Calculated properties

With r2SCAN+rVV10, we obtain for an isolated slab with 8 metal-atom layers built from bulk P42/nmc ZrO2 in the (112) orientation ((a, b, c) = (3.6, 3.6, 5.2) Å for indexing, 2:1 F-for-O exchange on both faces, 1 O replaced per face per 37 Å² cell) (remark: not checked against measurements; it may have no barrier to the lower form; only metastable) an interlayer relaxation between cation layers 1 and 2 relative to the bulk (numbered from the surface, averaged over both faces) of -10.3 %, an interlayer relaxation between cation layers 2 and 3 relative to the bulk (numbered from the surface, averaged over both faces) of 6.0 %, an interlayer relaxation between cation layers 3 and 4 relative to the bulk (numbered from the surface, averaged over both faces) of -1.2 % and an interlayer relaxation between cation layers 4 and 5 relative to the bulk (numbered from the surface, averaged over both faces) of 1.0 %.

With r2SCAN+rVV10, we obtain for a polar o-phase (Pca21) HfO2 (111) film with 5 layers of metal ions and vacuum on both sides (polar axis along c, 2 O replaced by NH on each surface per 45 Å² cell) (remark: not checked against measurements) a deviation of the cation interplanar spacing d_1,2 from its bulk value (planes indexed from the surface with positive polarization charge) of 0.3 %, a deviation of the cation interplanar spacing d_2,3 from its bulk value (planes indexed from the surface with positive polarization charge) of 0.5 %, a deviation of the cation interplanar spacing d_3,4 from its bulk value (planes indexed from the surface with positive polarization charge) of -0.5 % and a deviation of the cation interplanar spacing d_4,5 from its bulk value (planes indexed from the surface with positive polarization charge) of -0.2 %.

Calculations on an isolated slab with 6 metal-atom layers built from bulk P42/nmc Hf0.5Zr0.5O2 in the (001) orientation (bare 1×2 slab, Hf and Zr on alternating cation planes, indices based on a 3.6 × 3.6 × 5.2 Å unit cell) with r2SCAN+rVV10 (remark: this method missed its lab check; it may have no barrier to the lower form; only metastable) yield an interlayer relaxation between cation layers 1 and 2 relative to the bulk (numbered from the surface, averaged over both faces) of 1.9 %, an interlayer relaxation between cation layers 2 and 3 relative to the bulk (numbered from the surface, averaged over both faces) of 0.9 % and an interlayer relaxation between cation layers 3 and 4 relative to the bulk (numbered from the surface, averaged over both faces) of 0.6 %.

With r2SCAN+rVV10, we obtain for an isolated TiO2(100) slab of 10 cation planes built from the α-PbO2-like Pbcn phase (Miller indices referred to a 4.5 × 5.5 × 4.9 Å cell, clean surface) (remark: this method missed its lab check) an interlayer relaxation between cation layers 1 and 2 relative to the bulk (numbered from the surface, averaged over both faces) of -1.2 %, an interlayer relaxation between cation layers 2 and 3 relative to the bulk (numbered from the surface, averaged over both faces) of -0.4 %, an interlayer relaxation between cation layers 3 and 4 relative to the bulk (numbered from the surface, averaged over both faces) of -0.1 %, an interlayer relaxation between cation layers 4 and 5 relative to the bulk (numbered from the surface, averaged over both faces) of -0.1 % and an interlayer relaxation between cation layers 5 and 6 relative to the bulk (numbered from the surface, averaged over both faces) of -0.1 %.